Task: estimate the r2SCAN result for the AlSiY(10-10) surface (space group P-62m) (t_film = 18.1 Å).
Answer: nearest-neighbor distance averaged over all atoms 2.689 angstrom, distance between the top and bottom atomic planes of the slab 16.99 angstrom and minimum interatomic distance 2.555 angstrom

Task: estimate the r2SCAN result for the (001) surface of wolframite-type FeMoO4 (space group P2/c) (4.9 Å film).
Answer: nearest-neighbor distance averaged over all atoms 1.794 angstrom, distance between the top and bottom atomic planes of the slab 4.340 angstrom and minimum interatomic distance 1.762 angstrom

Task: estimate the HSE06 result for the Br2ClTl3(001) surface (space group Immm) (t_film = 13.7 Å).
Answer: nearest-neighbor distance averaged over all atoms 3.149 angstrom, distance between the top and bottom atomic planes of the slab 11.65 angstrom and minimum interatomic distance 3.052 angstrom

Q: What does r2SCAN give for the RhSb2Sr6(10-10) surface (space group P-62m) (t_film = 15.0 Å)?
A: The nearest-neighbor distance averaged over all atoms is 3.246 angstrom, the distance between the top and bottom atomic planes of the slab is 13.95 angstrom and the minimum interatomic distance is 3.113 angstrom.

Q: What does HSE06 give for the (100) surface of Cs2AgAuCl2Br4 (space group I4/mmm) (15.1 Å film)?
A: The nearest-neighbor distance averaged over all atoms is 2.674 angstrom, the distance between the top and bottom atomic planes of the slab is 15.25 angstrom and the minimum interatomic distance is 2.347 angstrom.

Q: What does HSE06 give for the Lu2O5Zr(001) surface (space group Cmcm) (t_film = 5.4 Å)?
A: The nearest-neighbor distance averaged over all atoms is 2.047 angstrom, the distance between the top and bottom atomic planes of the slab is 3.538 angstrom and the minimum interatomic distance is 1.964 angstrom.

Task: estimate the r2SCAN result for the AsIn5P2Sb2(100) surface (space group Imm2) (t_film = 4.4 Å).
Answer: nearest-neighbor distance averaged over all atoms 2.572 angstrom, distance between the top and bottom atomic planes of the slab 3.226 angstrom and minimum interatomic distance 2.492 angstrom

Q: What does r2SCAN give for the AuInSn(110) surface (space group F-43m) (t_film = 7.0 Å)?
A: The nearest-neighbor distance averaged over all atoms is 2.826 angstrom, the distance between the top and bottom atomic planes of the slab is 4.942 angstrom and the minimum interatomic distance is 2.769 angstrom.

Task: estimate the r2SCAN result for the La4Mg3Sc(110) surface (space group P4/mmm) (t_film = 5.5 Å).
Answer: nearest-neighbor distance averaged over all atoms 3.239 angstrom, distance between the top and bottom atomic planes of the slab 3.350 angstrom and minimum interatomic distance 3.126 angstrom

Task: estimate the r2SCAN result for the (001) surface of Pd4Al (space group P213) (6.6 Å film).
Answer: nearest-neighbor distance averaged over all atoms 2.537 angstrom, distance between the top and bottom atomic planes of the slab 5.755 angstrom and minimum interatomic distance 2.433 angstrom

Task: estimate the PBEsol result for the dibarium nitride(11-20) surface (space group R-3m) (t_film = 7.9 Å).
Answer: nearest-neighbor distance averaged over all atoms 2.500 angstrom, distance between the top and bottom atomic planes of the slab 6.363 angstrom and minimum interatomic distance 2.485 angstrom

Task: estimate the r2SCAN result for the Al2Mg2Zn3(100) surface (space group C2/m) (t_film = 9.1 Å).
Answer: nearest-neighbor distance averaged over all atoms 2.602 angstrom, distance between the top and bottom atomic planes of the slab 7.235 angstrom and minimum interatomic distance 2.465 angstrom

Task: estimate the HSE06+D3 result for a 2D form of MoS2Se2W (space group P2/m) (layer number N = 1).
Answer: nearest-neighbor distance averaged over all atoms 2.429 angstrom, thickness between the outermost atoms 3.214 angstrom, cell length a 3.204 angstrom and b-axis length 5.553 angstrom

Task: estimate the r2SCAN result for the IrMoTi3(001) surface (space group Cmcm) (t_film = 4.4 Å).
Answer: nearest-neighbor distance averaged over all atoms 2.483 angstrom, distance between the top and bottom atomic planes of the slab 2.097 angstrom and minimum interatomic distance 2.434 angstrom

Task: estimate the r2SCAN result for the C2MoV(10-10) surface (space group P-3m1) (t_film = 9.9 Å).
Answer: nearest-neighbor distance averaged over all atoms 2.075 angstrom, distance between the top and bottom atomic planes of the slab 8.678 angstrom and minimum interatomic distance 1.982 angstrom

Task: estimate the r2SCAN result for the Hg5SeTe4(100) surface (space group I-4) (t_film = 20.3 Å).
Answer: nearest-neighbor distance averaged over all atoms 2.699 angstrom, distance between the top and bottom atomic planes of the slab 20.03 angstrom and minimum interatomic distance 2.494 angstrom

Task: estimate the r2SCAN result for the NbPdZr2(110) surface (space group P4/mmm) (t_film = 4.7 Å).
Answer: nearest-neighbor distance averaged over all atoms 2.715 angstrom, distance between the top and bottom atomic planes of the slab 2.585 angstrom and minimum interatomic distance 2.714 angstrom

Q: What does r2SCAN give for Mo4S8SrW2 (space group P-1) (remark: doubtful: the cells may differ in a second way, such as a distortion that only some of them made, so their differences needn't come from the stated change)?
A: The nearest-neighbor distance averaged over all atoms is 2.443 angstrom, the cell length a is 6.592 angstrom, the b-axis length is 6.603 angstrom, the cell length c is 6.688 angstrom, the avg. distance from Mo to its 9 NNs is 2.580 angstrom and the avg. distance from W to its 9 NNs is 2.561 angstrom.

Q: What does r2SCAN give for the Au3Cu2(001) surface (space group Immm) (t_film = 15.0 Å)?
A: The nearest-neighbor distance averaged over all atoms is 2.664 angstrom, the distance between the top and bottom atomic planes of the slab is 13.53 angstrom and the minimum interatomic distance is 2.646 angstrom.

Q: What does r2SCAN give for the CoNiPt2(100) surface (space group I4/mmm) (t_film = 9.4 Å)?
A: The nearest-neighbor distance averaged over all atoms is 2.588 angstrom, the distance between the top and bottom atomic planes of the slab is 7.600 angstrom and the minimum interatomic distance is 2.568 angstrom.

Q: What does HSE06 give for the As2CsNaPt(100) surface (space group Cmcm) (t_film = 13.6 Å)?
A: The nearest-neighbor distance averaged over all atoms is 2.748 angstrom, the distance between the top and bottom atomic planes of the slab is 12.09 angstrom and the minimum interatomic distance is 2.420 angstrom.

Q: What does r2SCAN give for the FeGaGe(010) surface (space group Fddd) (t_film = 6.4 Å)?
A: The nearest-neighbor distance averaged over all atoms is 2.450 angstrom, the distance between the top and bottom atomic planes of the slab is 5.378 angstrom and the minimum interatomic distance is 2.422 angstrom.

Task: estimate the HSE06 result for the GaInTe3(100) surface (space group C2) (t_film = 19.1 Å) (remark: doubtful: the cell's symmetry or starting geometry may have kept it from a lower structure).
Answer: nearest-neighbor distance averaged over all atoms 2.639 angstrom, distance between the top and bottom atomic planes of the slab 18.64 angstrom and minimum interatomic distance 2.501 angstrom

Task: estimate the r2SCAN result for the CaPt2Y(010) surface (space group Amm2) (t_film = 9.6 Å).
Answer: nearest-neighbor distance averaged over all atoms 2.793 angstrom, distance between the top and bottom atomic planes of the slab 7.854 angstrom and minimum interatomic distance 2.674 angstrom